Computed values

Crystal, Space group, Case, Functional, Remark, net magnetic moment μ [μ_B/atom]
CrPd5Au6, Immm, "(001) surface, 11.9 Å film", r2SCAN meta-GGA, not the ground state, 0.3
Pt4NiCu5, C2/m, -, HSE06 hybrid DFT, -, 0.2
Ba2TmCu3O6, P4/mmm, -, r2SCAN meta-GGA, -, 0.2
VTaO4(010) surface, P21/c, thickness t = 4.7 Å, DFT (PBEsol), -, 0.3